At the PBEsol level, Ag1 F6 Ga1 K2 (space group Fm-3m, No. 225) shows a bulk modulus B0 of 56 GPa.

At the PBEsol level, MnRhGe (space group P-62m) (-3% uniaxial strain along [1-100], other dimensions held) shows a mean nearest-neighbour (NN) spacing of 2.467 angstrom, a minimum first-shell distance around Rh of 2.394 angstrom and a longest Rh bond length in the first coordination shell of 2.428 angstrom.

According to LDA, Mo2 Ta1 W3 (space group Cm, No. 8) (-2% uniaxial deformation along [010]) has an electronic density of states near the Fermi level (within about 0.2 eV) of 0.421 states/eV per atom, an energy relative to the unstrained structure of 7.098 meV/atom and a uniaxial stress σ (positive in tension) of -7.191 GPa.

According to MACE-MPA-0 (machine-learned potential), Ba2 O6 Os1 Ta1 (space group P4/mmm, No. 123) has a bulk modulus B0 of 168 GPa.

According to HSE06, Cu1 Hf1 Li2 Na1 Se4 (space group P-42m, No. 111) has a calculated smallest direct gap of 3.612 eV.

When Nb3 Pb1 (A15, Pm-3n) is measured, the band gap is 0 eV (a metal, no gap). At the PBE level, Nb3 Pb1 (space group Pm-3m, No. 221) shows a calculated energy gap of 0.00 eV.

According to r²SCAN, Sc5Al2As7 (space group C2/m) has a volume per atom of 20.0 Å^3/atom.

At the PET-MAD-S 1.6 (machine-learned potential) level, S5 Ta1 V1 (space group Pm, No. 6) shows a lowest optical phonon frequency at Γ (imaginary shown as negative) of 32.51 1/cm.

According to rev-vdW-DF2, Mo1 Se2 Te2 W1 (space group P-6m2, No. 187) (-2.4% biaxial strain parallel to (0001)) has a lowest optical phonon frequency at Γ (imaginary shown as negative) of 25.83 1/cm.

At the PBE+D3(BJ) level, Mo1 S4 V1 (space group P-6m2, No. 187) shows a formation energy per atom of -1.01 eV/atom.

At the PBE level, Ni1 Pt1 Ru2 (space group P2/m, No. 10) (external pressure of 12 GPa) shows a volume per atom of 13.1 Å^3/atom.

According to PBE, HfZrCN (space group P3m1) has a volume per atom of 12.4 Å^3/atom.

At the PBEsol level, Mg3WO6 (space group R-3) shows a formation energy per atom of -2.57 eV/atom.

In experiments on unstrained CsBr (Pm-3m), the band gap is 7.3 eV. At the HSE06@PBE level, CsCl-type cesium bromide (space group Pm-3m, No. 221) (-2.4% biaxial strain parallel to (110)) shows a calculated smallest direct gap of 5.799 eV.

At the r²SCAN level, a sheet of MoTe4Br (+2% uniaxial strain in its plane, at right angles to a shortest lattice vector) shows an energy relative to the unstrained structure of 0.494 meV/atom and a uniaxial stress (tension positive) of 0.226 N/m.

At the PET-MAD-S 1.6 (machine-learned potential) level, Si3 Sn1 (space group Fmm2, No. 42) (shear strain of +5.4% between the [100] and [001] directions) (remark: without LO-TO splitting) shows a highest Γ-point phonon frequency of 462 1/cm.